First-principles data

compound  symmetry  theory  rigidity modulus [GPa]  modulus of elasticity in tension [GPa]
CdLi4N2  Immm  r2SCAN  22  57